First-principles data

When Ca3TaN3 (space group Cmcm) is calculated with HSE06, the computed minimum vertical band gap is 1.222 eV.

When the (110) surface of Sr2AuSb (space group Fm-3m) (8.2 Å film) is calculated with HSE06, the computed minimum vertical band gap is 0.497 eV.

When a sheet of CdI2-type SiS2 (space group P-3m1) (1 layer) is calculated with HISS, the computed minimum vertical band gap is 3.431 eV and the hole conductivity effective mass (directional harmonic mean) is 0.309 mₑ.

When a (001)-oriented surface of ordered Mg0.2Cd0.8O (space group I4/m) (6.9 Å thick layer) is calculated with HSE12, the computed minimum vertical band gap is 2.399 eV.

When a (100)-oriented surface of ordered CdS0.2Te0.8 (space group Imm2) (4.5 Å thick layer) is calculated with WC, the computed minimum vertical band gap is 2.219 eV.

When the (11-20) surface of Ca4MgTe5 (space group R-3m) (6.6 Å film) is calculated with HSEsol, the computed minimum vertical band gap is 1.544 eV.

When the (110) surface of Al2SbBi (space group I-42d) (13.3 Å film) is calculated with vdW-DF2 (remark: doubtful: the result may owe much to the strain of another method's geometry), the computed minimum vertical band gap is 1.133 eV.

When a (11-20)-oriented surface of SrPtWO6 (space group P312) (10.5 Å thick layer) is calculated with HSE06 (remark: doubtful: a missing or small moment may come from starting with too little spin, or none), the computed minimum vertical band gap is 1.696 eV.